Simulation summary

tetragonal NbFe4Pt5 [P4/mmm]
functional: DFT (r2SCAN)
computed electronic band gap: 0.00 eV

orthorhombic Ba2In7Al [C222], Pb_{In} (site 1 of 5), substituted fraction x = 1/21
functional: BLYP
remark: doubtful: it includes the strain energy of another functional's geometry
substitution energy: 0.14 eV

Sn5Si6Ge [P1]
functional: DFT-PBEsol
average volume per atom: 22.5 Å3/atom

monoclinic Mg2Cd5ZnS8 [Cm], neutral v_{S} (site 6 of 8), 32-atom supercell, referenced to the pure elements
functional: hybrid DFT (HSE06)
defect formation enthalpy ΔHf: 3.50 eV

monoclinic W2S3Te [C2/m]
functional: rVV10
remark: without LO-TO splitting
highest Γ-point phonon frequency: 397 cm^-1

ZnSiO3 [Ibam], Sb substituting for Si, 1 in 12
functional: HISS
computed largest energy gap near the Fermi level: 2.760 eV
computed energy separation between the highest filled and lowest empty states: 2.569 eV
net spin magnetization integrated over the cell: 1 μB
highest spin magnetic moment among all atomic sites: 0.200 μB

Cs2Mn3Te4 [Ibam], neutral Cs vacancy, 36-atom cell
functional: r2SCAN+rVV10
remark: not the ground state
net spin magnetization integrated over the cell: 59 μB
highest spin magnetic moment among all atomic sites: 4.557 μB

rock salt zirconium monocarbide, Cd_{Zr}, substituted fraction x = 1/16
functional: DFT (r2SCAN)
lattice parameter a: 4.720 Å
doped-site bond distance d_avg, averaged over the 6 nearest neighbours: 2.460 Å
volumetric strain based on volume per atom: 0.558 %

Ba2Pt3ZnSi4 [P-4m2], neutral B interstitial, 30-atom cell
functional: DFT-PBEsol
density of states within about 0.4 eV of the Fermi energy: 0.436 states/eV per atom

tetragonal BaAu2Si(110) surface [I41/amd], slab thickness = 5.6 Å
functional: hybrid DFT (HSE06)
computed electronic band gap: 0.00 eV

Pt3AgCu8, thin (001)-oriented layer, roughly 13 Å in thickness, a {111} face of the cubic parent, outermost copper substituted with nickel
functional: DFT-PBEsol
remark: doubtful: the cells may differ in a second way, such as a distortion that only some of them made, so their differences needn't come from the stated change
electron work function: 5.31 eV

copper indium sulfide, thin (010)-oriented layer, film thickness ~8 Å, plane indexed on the ordered lattice, Se replacing the outermost S atoms
functional: DFT (r2SCAN)
electron affinity χ: 4.25 eV